LaAu(110) surface (space group #221), thickness t = 21.0 Å by DFT (PBEsol) → work function Φ 2.9 eV
Re2C(10-10) surface (space group #194), thickness t = 7.4 Å by DFT (PBE) → work function Φ 5.0 eV
YIr2Si2(100) surface (space group #139), thickness t = 6.0 Å by DFT (r2SCAN) → work function Φ 4.5 eV
hcp zinc(0001) surface (space group #194), thickness t = 7.0 Å by DFT (PBEsol) → work function Φ 4.3 eV [measured: work function 4.26 eV ((0001) face, photoelectric)]